formula; symmetry; functional; ⟨V_Bader⟩(La) [Å3]; ⟨V_Bader⟩(Mg) [Å3]; ⟨V_Bader⟩(Ir) [Å3]
intermetallic La3Mg4Ir4; #71; DFT-r2SCAN; 21.7; 6.5; 36.2